Computed values

We ran r2SCAN on LiCa<sub>3</sub>YMg<sub>3</sub>SeS<sub>7</sub> in Cm, monoclinic and found that its electronic permittivity by r2SCAN is 5.01.
When ordered Cd<sub>0.5</sub>Zn<sub>0.5</sub>P<sub>2</sub> in P4<sub>1</sub>, tetragonal is calculated with the study of doping limits (r2SCAN, against HSE06's band edges), the p-type doping limit above the valence-band top is -0.30 eV, the n-type doping limit below the conduction-band bottom is 0.02 eV and the higher doping limit is 0.02 eV.